Simulation summary

reactant complex (RC) of the protolysis RuF5(g) + HCOOH(g) → Ru(HCOO)F4(g) + HF(g), multiplicity = 4 by ωB97X-D3(BJ) => scissile Ru–F bond distance 1.91 Å, Mayer bond order for the ruthenium–fluorine bond that undergoes cleavage in the reaction 0.66, scissile H–O bond distance 1.01 Å, Mayer bond order for the hydrogen–oxygen bond that undergoes cleavage in the reaction 0.86, Ru–O distance (bond formed in the reaction) 2.06 Å, MBO of the Ru–O bond that forms in the reaction 0.48
transition structure for formation of RuOF3I and SiH2FI via gas-phase ligand exchange of RuOF4 with SiH2I2, via the spin-singlet route by ωB97X-D3(BJ) => length of the Ru-F bond being cleaved 1.97 Å, MBO(Ru–F) for the breaking bond 0.53, length of the Si-I bond being cleaved 2.53 Å, MBO(Si–I) for the breaking bond 0.85, interatomic distance R(Ru-I) of the incipient bond 2.70 Å, MBO of the forming Ru–I bond 0.75